Calculated properties

Rb2AcPuS4 [P2/m]; r2SCAN+rVV10; electron effective mass along [010]: 2.8 m₀; electron mass in a direction 9° away from the perpendicular to the b–c plane: 24 m₀
NiN6H12O4 [C2/m, monoclinic]; r2SCAN+U+rVV10; electron effective mass at 5° from the a axis: 2.9 m₀; electron effective mass at 5° from the normal to the ab plane: 12 m₀; electron effective mass along [010]: 16 m₀
Rh5Ba6O15 [R32, rhombohedral]; DFT (r2SCAN); ab-plane effective electron mass: 31 m₀; electron effective mass along c: 14 m₀
InK5O4 [Pmmn, orthorhombic]; DFT (r2SCAN); conduction-band effective mass along a: 0.42 m₀; electron effective mass along [010]: 0.44 m₀; electron effective mass along c: 0.48 m₀
MgSr2AsP [Cmc21, orthorhombic]; r2SCAN+rVV10; conduction-band effective mass along a: 0.19 m₀; electron effective mass along c: 0.80 m₀; electron effective mass along [010]: 1.0 m₀
Ce3LiSiS7 [P63, hexagonal]; DFT (r2SCAN); ab-plane effective electron mass: 38 m₀; electron effective mass along c: 20 m₀
PtAgTlH6 [P312]; DFT (r2SCAN); ab-plane effective electron mass: 0.34 m₀; electron effective mass along c: 0.37 m₀
CdHgCsF6 [C2/m, monoclinic]; DFT (r2SCAN); electron mass in a direction 6° away from the perpendicular to the b–c plane: 14 m₀; electron effective mass at 6° from the c axis: 25 m₀; electron effective mass along [010]: 34 m₀
Th2PuN5 [C2/c]; DFT (r2SCAN); electron effective mass along c: 1.7 m₀; electron effective mass along [010]: 5.0 m₀
MnCuTlSe2 [I-4m2, tetragonal]; DFT (r2SCAN); ab-plane effective electron mass: 0.30 m₀; electron effective mass along c: 0.96 m₀
CeK3P2 [Ibam, orthorhombic]; r2SCAN+rVV10; electron effective mass along c: 0.60 m₀; conduction-band effective mass along a: 0.88 m₀; electron effective mass along [010]: 1.0 m₀
VRb3O2S2 [Fmm2, orthorhombic]; r2SCAN+rVV10; electron effective mass along [010]: 1.1 m₀; conduction-band effective mass along a: 2.9 m₀; electron effective mass along c: 4.9 m₀
C16H10Br2O3 [P-1, triclinic]; r2SCAN+rVV10; effective mass of electrons at an angle of 5° to [1−1−1]: 2.4 m₀; effective mass of electrons at an angle of 21° to [11−1]: 23 m₀; effective mass of electrons at an angle of 24° to [101]: 42 m₀
Rb2P3 [Fmmm, orthorhombic]; r2SCAN+rVV10; electron effective mass along c: 0.32 m₀; electron effective mass along [010]: 0.98 m₀; conduction-band effective mass along a: 1.4 m₀
Sn2InCs2Br7 [I4/mmm, tetragonal]; r2SCAN+rVV10; ab-plane effective electron mass: 0.18 m₀; electron effective mass along c: 10 m₀
MnTlRbBr4 [P21/m, monoclinic]; r2SCAN+U+rVV10; electron effective mass at 5° from the c axis: 0.84 m₀; electron mass in a direction 5° away from the perpendicular to the b–c plane: 0.90 m₀; electron effective mass along [010]: 1.2 m₀
TcO3Cl [P21/c]; r2SCAN+rVV10; electron effective mass at 9° from the a axis: 3.0 m₀; electron effective mass along [010]: 7.2 m₀; electron effective mass at 9° from the normal to the ab plane: 11 m₀
KCuCO3F [Pmc21, orthorhombic]; DFT (r2SCAN); conduction-band effective mass along a: 2.6 m₀; electron effective mass along [010]: 13 m₀; electron effective mass along c: 25 m₀
GaBaH5 [P21, monoclinic]; DFT (r2SCAN); electron effective mass along c: 0.30 m₀; electron effective mass along [010]: 0.92 m₀; conduction-band effective mass along a: 1.9 m₀
NHS7 [Pnma, orthorhombic]; r2SCAN+rVV10; electron effective mass along c: 1.0 m₀; conduction-band effective mass along a: 2.4 m₀; electron effective mass along [010]: 3.2 m₀
CdK2Te2 [Ibam, orthorhombic]; r2SCAN+rVV10; electron effective mass along [010]: 0.51 m₀; conduction-band effective mass along a: 0.70 m₀; electron effective mass along c: 1.0 m₀
MgCsAsCl6 [P312, trigonal]; r2SCAN+rVV10; ab-plane effective electron mass: 2.4 m₀; electron effective mass along c: 2.5 m₀
FrTlCl3 [R-3]; r2SCAN+rVV10; ab-plane effective electron mass: 0.30 m₀; electron effective mass along c: 0.41 m₀
RhCu2Sr3O9 [P-3m1, trigonal]; DFT (r2SCAN); ab-plane effective electron mass: 0.31 m₀; electron effective mass along c: 1.8 m₀